## L21 LuCu<sub>2</sub>In, silver substitutional on copper (AgCu), 6.25% Ag
GGA-PBE results
lattice constant a: 6.598 Å
mean distance between the dopant and its 8 nearest neighbours: 2.914 Å
relative change in volume per atom: 1.187 %

## CoNiB<sub>2</sub> (100) surface [#31], 7.4 Å film
LDA results
total density of states (TDOS) at E<sub>F</sub>: 0.702 states/eV per atom